Task: estimate the r2SCAN meta-GGA result for Co3GaSn5 (C2/m, No. 12).
Answer: ΔH_f 0.08 eV atom⁻¹

Task: estimate the r2SCAN meta-GGA result for CrLi2S4Zr (P2/m, No. 10).
Answer: ΔH_f -1.50 eV atom⁻¹

Task: estimate the r²SCAN+rVV10 result for C2H6TeSBr4 (P-1, No. 2).
Answer: ΔH_f -0.28 eV atom⁻¹

Q: What does r2SCAN meta-GGA give for Ho2Si2O7 (Pnma)?
A: The ΔH_f is -3.53 eV atom⁻¹.

Q: What does r2SCAN meta-GGA give for LaPdAg (P-62m)?
A: The ΔH_f is -0.62 eV atom⁻¹.

Q: What does r²SCAN+U give for Fe3O7Yb2 (Cmc21, No. 36)?
A: The ΔH_f is -2.41 eV atom⁻¹.

Task: estimate the r2SCAN meta-GGA result for Zr4AlSn (I422).
Answer: ΔH_f -0.46 eV atom⁻¹

Task: estimate the r2SCAN meta-GGA result for CCo2GdSi (Cmcm, No. 63).
Answer: ΔH_f -0.51 eV atom⁻¹

Q: What does r²SCAN+U+rVV10 give for Br6CuInRb (P1, No. 1)?
A: The ΔH_f is -1.01 eV atom⁻¹.

Task: estimate the r2SCAN meta-GGA result for K2TlAl3F12 (R-3m).
Answer: ΔH_f -3.49 eV atom⁻¹

Task: estimate the r2SCAN meta-GGA result for HgO6PuSc (P-31c, No. 163).
Answer: ΔH_f -2.25 eV atom⁻¹

Task: estimate the r²SCAN+rVV10 result for TlUH2Cl8 (P-1).
Answer: ΔH_f -1.42 eV atom⁻¹

Q: What does r2SCAN meta-GGA give for CoPdAl2 (P4/mmm)?
A: The ΔH_f is -0.68 eV atom⁻¹.

Q: What does r2SCAN meta-GGA give for GaMg15 (P-6m2, No. 187)?
A: The ΔH_f is -0.01 eV atom⁻¹.

Task: estimate the r2SCAN meta-GGA result for CrRu6Ti5 (Immm, No. 71).
Answer: ΔH_f -0.67 eV atom⁻¹

Task: estimate the r2SCAN meta-GGA result for GaPd2Sc4 (R-3m, No. 166).
Answer: ΔH_f -0.66 eV atom⁻¹

Task: estimate the r2SCAN meta-GGA result for Y3Mn2Ru4 (P-1).
Answer: ΔH_f -0.30 eV atom⁻¹

Q: What does r²SCAN+U give for CaCu(SeO3)2 (C2/c)?
A: The ΔH_f is -1.50 eV atom⁻¹.

Task: estimate the r²SCAN+rVV10 result for LiYI4 (C2/m).
Answer: ΔH_f -1.53 eV atom⁻¹

Task: estimate the r2SCAN meta-GGA result for IrLaZn2 (R3m, No. 160).
Answer: ΔH_f -0.50 eV atom⁻¹

Q: What does r2SCAN meta-GGA give for Ga2Sc3Zn7 (R-3m, No. 166)?
A: The ΔH_f is -0.33 eV atom⁻¹.

Q: What does r²SCAN+rVV10 give for C14H14O2 (P-1)?
A: The ΔH_f is -0.16 eV atom⁻¹.

Task: estimate the r2SCAN meta-GGA result for AgIrScZr (F-43m, No. 216).
Answer: ΔH_f -0.58 eV atom⁻¹

Q: What does r²SCAN+U+rVV10 give for Cl8Mn3Tl2 (C2/m, No. 12)?
A: The ΔH_f is -1.48 eV atom⁻¹.